Computed values

Q: What does r2SCAN+U+rVV10 give for BaMnO2 (barium manganese oxide) [Pna2_1, no. 33]?
A: The E_form is -2.39 eV/atom.